Simulation summary

| Crystal | Symmetry | System | Method | Remark | Result |
|---|---|---|---|---|---|
| amorphous In-Ga-Zn-O (In:Ga:Zn = 1:3:2) | - | Zn atom (bonded to 5 O; 3.39 Å from the defect) at an O vacancy (charge 0; the missing O was bonded to 1 In and 3 Ga; nearest metals Ga at 1.4 Å, Ga at 1.5 Å, Ga at 2.4 Å, In at 2.4 Å and Ga at 3.2 Å) | HSE06 on r2SCAN geometries | such values missed their lab check; a learned potential made the glass | quadrupole coupling C_Q of ⁶⁷Zn -18.0 MHz |
| initially bare wurtzite ZnO(10-10), after replacing 8.9 O per nm² by 2 F each | - | reaction O(surface) + F2(g) → 2 F(surface) + 1/2 O2(g), 1.34 nm² cell | r2SCAN+rVV10 | not checked against measurements | mean reaction energy (from zero up to this coverage) -4.73 eV |
| scandium-doped bulk GaN in the graphite-like hexagonal phase (sheets held planar, 50% doping on a cation basis, dopants filling neighboring sheets one by one) | - | Ga24Sc24N48 supercell, zero stress | r2SCAN+rVV10 | - | volume per cation site 24.20 Å³; c/a ratio 1.219 |
| a-SiC:H with 42 at.% H (modeled as Si40C44H60) | - | one NO molecule, transition state with closest guest–host pair O···H at 1.98 Å, in one cell's bottleneck centred 1.54 Å from the nearest atom of the glass without the guest | r2SCAN+rVV10 | the glass is a bond-switching model; the search can miss sites where the gas takes an electron or reacts; for the intact gas, which may also react with the glass | Bader charge of the molecule -0.20 e; share of the free molecule's spin that stays on it 0.91; bond length in the molecule 1.173 Å; largest displacement of an atom of the glass 0.62 Å; strain energy of the glass 0.65 eV |
| bare RuAl(110) | - | Cl atom (in Cl3OW; bonded to W) of reacted WOCl4 (split into Cl3OW (on Al and Ru) and Cl (on Al and Ru)), coverage 1.00 per nm² | PBEsol ΔSCF on r2SCAN+rVV10 geometries | not checked against measurements; other products may be lower | core-level Cl 2p3/2 binding-energy shift (relative to Cl bonded to W in gaseous WOCl4, after adding the adsorbate-free surface's work function) -2.59 eV |
| clean Si(001)-2x1 | - | reaction SiH2Cl2(g) → SiHCl2* + H* (dissociative adsorption) at neighbouring atoms of two dimers in one row (bare Si and bare Si), periodic surface cell, 2.36 nm² | transition-state theory on HSE06-D3(BJ)//r2SCAN+rVV10 | r2SCAN+rVV10 missed its lab check on barriers; the path was followed in a higher electronic state | log10 of the rate constant of crossing the barrier in s⁻¹ (from the adsorbed state, 800 °C) 10.6; log10 of the rate constant of crossing the barrier in s⁻¹ (from the adsorbed state, 1000 °C) 10.8 |
| baddeleyite-type HfO2 | - | interstitial copper (Cu_i), charge +2, spin 1/2, about Ci symmetry, nucleus: Hf with 7 O at 2.02 to 2.29 Å, 3.29 Å from the atom with the most spin, mean of 2 alike | PBEsol on HSE06 geometries | - | net spin on the atom (in its Voronoi cell) 0.001 electrons |
| the reaction AlH(CH3)2I* → Al(CH3)2I* + H* on Al-terminated θ-CuAl2(001) | - | - | harmonic transition-state theory on r2SCAN+rVV10//rev-vdW-DF2 | the same calculation in rev-vdW-DF2 missed its lab check on barriers | log10 of the forward rate constant in s⁻¹ (200 °C) 8.6; log10 of the forward rate constant in s⁻¹ (300 °C) 9.3; log10 of the forward rate constant in s⁻¹ (400 °C) 9.7; log10 of the backward rate constant in s⁻¹ (300 °C, per site at unit coverages) 10.5 |
| S at the coincidence interface of Cu(111) with Ru(0001) | - | one solute atom per 0.72 nm², matched at 13:12 surface cells, rotated by 16.1°, Ru strained by -2.7% and -2.7% | RPBE | the same calculation in r2SCAN missed its lab check; an idealized interface, with no sites tried inside the Ru; the conductor would break within itself first | Rice-Wang change in the work of separation per solute atom (negative if embrittling) (solute on the Cu fracture surface) -1.32 eV |
| O-transfer step from adsorbed CFO to the Ir(111) surface, CFO* → CF* + O* | - | - | optB88-vdW//rev-vdW-DF2 | the same calculation in rev-vdW-DF2 missed its lab check | activation barrier from the adsorbed reactant 1.83 eV |
| [Ru(C3H4N2)(H2O)5]³⁺(aq) | - | octahedral, doublet, ligand bound by 1 ring N, protonated at ring N; ligand, in any protonation state: pyrazole | ωB97M-V/SMD//B3LYP-D4 with no outer waters | - | HOMO energy -10.057 eV; LUMO energy (may be a diffuse state) -1.973 eV; continuum solvation energy -1834.4 kJ/mol; dipole moment (about the center of mass) 9.95 D |
| OH- and NH-terminated β-Si3N4(0001) (6.0 OH/nm², 6.0 NH/nm²) | - | reaction O-H* + HfCp(OMe)3 → O-Hf(C5H5)(OMe)2* + MeOH (HfCp(OMe)3 = (cyclopentadienyl)trimethoxohafnium), simulation cell cross-section 1.50 nm² | optB88-vdW//r2SCAN+rVV10 | not checked against measurements; the slab has a lower form | reaction energy (from the separated reactants to the adsorbed products) -1.73 eV; reaction energy (from the separated reactants to the separated products) -1.04 eV; desorption energy of the gaseous product 0.69 eV |
| the transition state in the aqueous cleavage of the Ge-S bond of GeH2(OH)-SGeH3 (a cluster model of GeS2) by H3PO4 | - | 3 further explicit waters, etchant at 1 mol/L, direct path with no adduct; at this point: Ge-O forms, Ge-S breaks and 2 H transfers | ωB97M-V/SMD//B3LYP-D4 | - | Ge-S Wiberg bond order (bond to the leaving group) 0.34; intrinsic atomic orbital charge on the central Ge 1.07 e; intrinsic atomic orbital charge on the leaving S -0.53 e; Ge-O Wiberg bond order (forming bond) 0.50 |
| amorphous SiO2 with 4.1 OH/nm² | - | reaction C8H11O2Si* + H* → C6H6 + C2H6O2Si* at a full inhibitor layer of trimethoxy(phenyl)silane (bound by SiPh(OMe)3 + H* → SiC8H11O2* + CH4O; 2.1 per nm²), simulation cell cross-section 1.45 nm² | transition-state theory on ωB97M-V//r2SCAN+rVV10 | r2SCAN+rVV10 missed its lab check on layers' densities and losses; one patch of a glass that a learned potential made; the slab has a lower form | log10 of the net rate per site in s⁻¹, ignoring competing reactions (150 °C) -9.1; log10 of the net rate per site in s⁻¹, ignoring competing reactions (250 °C) -5.0; log10 of the net rate per site in s⁻¹, ignoring competing reactions (350 °C) -2.2; log10 of the net rate per site in s⁻¹, ignoring competing reactions (450 °C) -0.1 |
| InGaZnO4 | P2/m | silicon–vacancy complex (Si_Ga–V_O), cation-ordered cell, O site with 1 Ga + 3 In neighbours and average bond length 2.15 Å, M = 0 μB at charge +3, M = 1 μB at charge +2 | HISS | one charge is never the lowest (negative U); the pair isn't bound at some charges; from an extrapolated curve; such barriers missed their lab check, and real ones can be far lower | classical capture barrier from the configuration-coordinate curves (electron capture at charge +3) 0.06 eV; Marcus capture barrier (electron capture at charge +3) 0.07 eV; Marcus capture barrier (hole capture at charge +2) 1.43 eV |
| amorphous In-Ga-Zn oxide (In:Ga:Zn = 4:2:3) | - | Zn atom (bonded to 4 O at 1.87 to 2.13 Å), defect-free, quenched sample 6 | r2SCAN | such values missed their lab check; a learned potential made the glass | quadrupole coupling C_Q of ⁶⁷Zn 35.6 MHz; field-gradient asymmetry η 0.64 |